Computed values

r2SCAN+D4 gives AgBr8CuGa2 [C2] a heat of formation of -0.95 eV atom⁻¹.
r2SCAN gives TiMo2Pt2Al3 [P4mm] a heat of formation of -0.55 eV atom⁻¹.
r2SCAN gives Ga4Sn2TeS [I-4] a heat of formation of -0.22 eV atom⁻¹.
r2SCAN+D3(BJ) predicts that KNaZn2P2 [P4mm] has a heat of formation of -0.53 eV atom⁻¹.
SevenNet-0 (machine-learned potential) predicts that Mg4Cd2Te5Se [P1] has a heat of formation of -0.80 eV atom⁻¹.
PBEsol gives Ge2Mn6Si [P-62m] a heat of formation of -0.13 eV atom⁻¹.
HSE06 predicts that LiCuGa2Se3S [Cm] has a heat of formation of -0.85 eV atom⁻¹.
PBEsol predicts that CSi6Sn [P-42m] has a heat of formation of 0.29 eV atom⁻¹.
HSE06 predicts that YLu3O8 [Cm] has a heat of formation of -3.05 eV atom⁻¹.
optB88-vdW predicts that CaCu2Ag2 [I4/mmm] has a heat of formation of -0.12 eV atom⁻¹.
PET-MAD-S 1.6+D3(BJ) (machine-learned potential) predicts that Rb2Na2TiTe4 [C222] has a heat of formation of -1.10 eV atom⁻¹.
r2SCAN gives AgInMn2Te4 [I-42m] a heat of formation of -0.49 eV atom⁻¹.
LDA gives ordered Cd0.5Hg0.5MnTe2 [P3m1] (remark: not the ground state) a heat of formation of -0.05 eV atom⁻¹.
PBEsol predicts that ordered Ba0.25Sr0.25Ca0.5S [Cmmm] has a heat of formation of -2.13 eV atom⁻¹.
SevenNet-0 (machine-learned potential) gives MgLaZnIn2 [I4mm] a heat of formation of -0.33 eV atom⁻¹.
r2SCAN+rVV10 gives Al2As2GaSb [P3m1] a heat of formation of -0.40 eV atom⁻¹.
PBEsol predicts that Ba2Ge6PdPt [Amm2] has a heat of formation of -0.67 eV atom⁻¹.
PET-MAD-S 1.6 (machine-learned potential) predicts that Ga3GeLa2 [Pmm2] has a heat of formation of -0.82 eV atom⁻¹.
r2SCAN+SOC predicts that CaZnTe2 [P-31m] has a heat of formation of -0.96 eV atom⁻¹.
rMS-RPBEl predicts that ordered Ti3Te1.5Se0.5 [Amm2] (remark: doubtful: it includes the strain energy of another functional's geometry) has a heat of formation of -0.65 eV atom⁻¹.
LDA predicts that CHfNTi [Pmn21] (remark: doubtful: it includes the strain energy of another functional's geometry) has a heat of formation of -1.14 eV atom⁻¹.
LDA gives PtRhScSn [I-4m2] a heat of formation of -0.93 eV atom⁻¹.
r2SCAN predicts that AgPd2Zn [P4/mmm] has a heat of formation of -0.39 eV atom⁻¹.
r2SCAN gives Be5Cu [F-43m] a heat of formation of -0.07 eV atom⁻¹.
PBEsol gives chalcopyrite Ga0.5Al0.5As a heat of formation of -0.37 eV atom⁻¹.
PBEsol gives RuSc2Zn2 [I4/mmm] a heat of formation of -0.42 eV atom⁻¹.
r2SCAN+D3(BJ)-ATM gives Ca4F4SSe [C2/m] (remark: doubtful: it includes the strain energy of another functional's geometry) a heat of formation of -3.50 eV atom⁻¹.
WC gives Pt4Ni3PdSi4 [I-42m] (remark: doubtful: it includes the strain energy of another functional's geometry) a heat of formation of -0.67 eV atom⁻¹.
HSE06 predicts that CsIN3Rb [P4212] has a heat of formation of -0.63 eV atom⁻¹.
PBEsol gives SrCu2Ga [C2/m] a heat of formation of -0.25 eV atom⁻¹.
vdW-DF predicts that Ir2MnRuV2 [I4mm] (remark: doubtful: it includes the strain energy of another functional's geometry) has a heat of formation of -0.26 eV atom⁻¹.
PBEsol predicts that C2Nb2V [R-3m] has a heat of formation of -0.54 eV atom⁻¹.